crystal & system & functional & remark & mean reaction energy (from zero up to this coverage) [eV] & mean reaction energy (from 8.5 per nm² up to this coverage) [eV] \\
\hline
rearranged form of bare monoclinic HfO2(001), after replacing 11.4 O per nm² by S & reaction O(surface) + H2S(g) → S(surface) + H2O(g), A = 1.05 nm² per surface cell & r2SCAN+rVV10 & not checked against measurements; a rebuilt layer, which a real surface needn't reach & 0.38 & 0.86 \\